Simulation summary

* IrFeCoSi (iridium iron cobalt silicide) in F-43m: PBEsol density of states within about 0.2 eV of the Fermi level 1.109 states/eV per atom, mean Fermi velocity 2.366 10⁵ m/s, spin polarisation near the Fermi level -61.28 %, largest spin moment on one atom 2.675 μB